First-principles data

ScAl in Pm-3m, free-standing 4.06 nm thick (110) film, 17 atomic layers by PBEsol on rescaled r2SCAN geometries → N(EF) 0.433 states/(eV atom)
Ru2Al3 in I4/mmm, free-standing 1.34 nm diameter [100] nanowire, 32 atoms per repeat, as Al19Ru13 by RPBE on rescaled r2SCAN geometries (remark: its moments gain little, and may vanish with more k-points; another spin state competes) → N(EF) 0.482 states/(eV atom)
CoSi in P213, randomly placed interstitial O atoms, 12.0 per 100 lattice sites, begun with parallel moments by PBEsol (remark: a cell changed shape, which a film might not allow; not fully relaxed) → N(EF) 0.45 states/(eV atom)
orthorhombic rhodium silicide (RhSi) in Pnma, chemical (antisite) disorder, long-range order parameter S = 0.50, with 1 fully ordered and 0 fully disordered by r2SCAN on PBEsol geometries (remark: the lattice partly rebuilt itself on relaxing; a cell changed shape, which a film might not allow; not fully relaxed) → N(EF) 0.35 states/(eV atom), energy per atom relative to the perfect crystal 0.286 eV atom⁻¹
Al3Hf in I4/mmm, free-standing 0.94 nm diameter [001] nanowire, D022 structure, 36 atoms per repeat, as Al27Hf9 by PBEsol on rescaled r2SCAN geometries (remark: partly reconstructed from the ideal cut; a lower structure may have been missed) → N(EF) 0.536 states/(eV atom)
cubic platinum dialuminide (PtAl2) in Fm-3m, unsupported 0.63-nm-thick nanosheet with (110) faces, made, 3-atomic-layer-thick film by PBEsol on rescaled r2SCAN geometries → N(EF) 0.530 states/(eV atom)
cubic triniobium aluminide (Nb3Al) in Pm-3n, unsupported 0.2-nm-thick nanosheet with (100) faces, made, 1 atomic plane(s), mixed Al-Nb plane exposed top and bottom by PBEsol on rescaled r2SCAN geometries (remark: functionals differ widely on its moments) → N(EF) 1.39 states/(eV atom)
trigonal ditantalum nitride (Ta2N) in P-3m1, freestanding [2-1-10]-oriented nanowire, 0.58 nm in diameter,, 6 atoms per unit cell, composition Ta4N2 by RPBE on rescaled r2SCAN geometries → N(EF) 0.566 states/(eV atom)